At the HSE06@PBE level, rock-salt NaBr(110) surface (t_film = 16.7 Å) shows a theoretical electronic band gap of 4.82 eV. When bulk NaBr (Fm-3m) is measured, the band gap is 7.4 eV.
At the DFT-PBEsol level, In3P2As in I-4m2 shows a θ_D from the mean sound velocity of 274.8 K.
According to rSCAN, the point defect P_{C} in B1 TiC (1/16 substitution) has a density of electronic states g(E) within roughly 0.4 eV on either side of the Fermi level of 0.164 states/eV per atom.
According to PET-OMat-S (machine-learned potential), CsMn2P2(101) surface in I4/mmm (t_film = 10.9 Å) has a γ_surf of 0.75 J/m^2.
At the DFT-r2SCAN level, the point defect Zr_{Y} in LiYSe2 in R-3m (with 25% zirconium) shows a unit cell dimension a of 3.990 angstrom, a c of 19.43 angstrom, an average distance from the impurity site to the 6 nearest atoms of 2.762 angstrom and a volume change per atom of -3.285 %.
At the DFT-PBE level, Hf2Au in I4/mmm shows a density of electronic states g(E) within roughly 0.2 eV on either side of the Fermi level of 0.366 states/eV per atom and a ⟨v_F⟩ of 4.837 10⁵ m/s.
According to HSE06@PBE, a two-dimensional (2D) nanosheet of MgPb3O4 in I4mm (number of layers: 2) (remark: doubtful) has an ionization potential (IP) of 5.18 eV.
At the DFT (LDA) level, the point defect V_{Al}^0 (next to 1 As and 3 P) in ordered AlP0.5As0.5 in R3m (pure-element reservoirs, 28-atom supercell) (remark: doubtful: it includes the strain energy of another functional's geometry) shows a formation enthalpy of 5.19 eV.
According to r²SCAN+D3(BJ), CdS(11-20) surface in P63/mmc (t_film = 7.6 Å) has an electron affinity χ of 4.52 eV. Experiment gives CdS (P63mc) an electron affinity of 4.5 eV (approximate value).
At the PBE+D3(BJ) level, a sheet of TaSn3Se8 in P2/m (2 layers) shows a cleavage energy of 0.38 J/m^2.
According to rVV10, α-Sn(110) surface (H-passivated thin film, t = 9.4 Å) has an electron affinity χ of 4.43 eV.
According to PBE+D3(BJ), a two-dimensional (2D) nanosheet of Sb2STe2 in R3m (1-layer) (remark: doubtful) has an electron affinity χ of 4.84 eV.